Ti<sub>9</sub>Zn<sub>3</sub>C<sub>2</sub>N (No. 164) by SG4 (remark: doubtful: it includes the strain energy of another functional's geometry) -> heat of formation -0.68 eV/atom